We ran DFT-PBEsol on K$_{3}$ScF$_{6}$ (C2/m) and found that its formation energy is -3.31 eV per atom.

When Na$_{2}$PbGeCl$_{6}$ (R3) is calculated with DFT-HSE06, the formation energy is -1.36 eV per atom.